formula & symmetry & method & remark & ΔE_mix vs. Im-3m W and Im-3m In [meV/atom] \\
\hline
cubic InW & Pm-3m & rSCAN & doubtful: it includes the strain energy of another functional's geometry & 982.3 \\